Calculated properties

interstitial N at the coincidence interface of RuAl(110) with N-terminated TiN(111), most stable interstitial site, 1.64 nm² per solute atom, 13:21 coincidence of surface unit cells, 11.3° in-plane rotation, strain in TiN of 1.7% and -1.2%
functional: r²SCAN
remark: not checked against measurements; an idealized interface, with no sites tried inside the TiN
solute segregation energy from a bulk interstitial position in RuAl (negative for binding): -0.19 eV

RuAl (CsCl prototype), Σ5 (310)[001] symmetric tilt grain boundary, interstitial H, Γ = 1/0.84 atoms/nm²
functional: r²SCAN
remark: not checked against measurements
interstitial segregation energy from bulk RuAl at the lowest-energy segregation site (negative if exothermic): -0.46 eV